Formula  Symmetry  Functional  Remark  Mixing energy relative to HfZr2Se3Te3 and HfZr2Se3S3 in the Cm structure [meV atom⁻¹]
HfZr2Se3Te2S  Cm  SevenNet-l3i5 (machine-learned potential)  doubtful: it includes the strain energy of another functional's geometry  -0.141